| Compound | Case | Functional | Remark | Energy relative to the rutile phase [meV per formula unit] |
|---|---|---|---|---|
| (P, N)-codoped TiO2 in the α-PbO2 structure (1 P_Ti + 1 N_O in 8 f.u.) | lowest arrangement found, stress-free | HSE06 on r²SCAN+rVV10 geometries | the same calculation in r2SCAN+rVV10 missed its lab check; these methods wrongly put other TiO2 phases below rutile; the α-PbO2-type cell's phonons weren't tested | 55.6 |